Formula  System  Method  Remark  Formation enthalpy change ΔH<sub>f</sub> of the defect (q = +3, E<sub>F</sub> = E<sub>VBM</sub>) at -1.5% hydrostatic volumetric strain [meV]  Formation enthalpy change ΔH<sub>f</sub> of the defect (q = +3, E<sub>F</sub> = E<sub>VBM</sub>) at +1.5% hydrostatic volumetric strain [meV]  Strain-induced shift in formation energy under -2% in-plane biaxial strain on (001), q = +3, E<sub>F</sub> = E<sub>VBM</sub> [meV]  Strain-induced shift in formation energy under +2% in-plane biaxial strain on (001), q = +3, E<sub>F</sub> = E<sub>VBM</sub> [meV]  Strain-induced shift in formation energy for the lowest-energy defect orientation, uniaxial stress along [100], -1% strain, q = +3, E<sub>F</sub> = E<sub>VBM</sub> [meV]  Strain-induced shift in formation energy for the lowest-energy defect orientation, uniaxial stress along [100], +1% strain, q = +3, E<sub>F</sub> = E<sub>VBM</sub> [meV]
cassiterite (SnO<sub>2</sub>)  pair made of nitrogen substituting for oxygen and zinc substituting for tin, most stable geometry for each charge state  HSE06  not checked against measurements  157  -179  216  -389  2  -59